Crystal & Symmetry & Theory & Remark & Refractive index (RI) & Refractive index anisotropy (Δn) & experiment \\
\hline
scheelite-type NaIO$_{4}$ & I4$_{1}$/a, tetragonal & DFT (PBEsol) & of the electrons alone, at long wavelengths & 1.82 & 0.0675 & refractive index 1.743 (H0_4, tetragonal, at 589 nm, along c) \\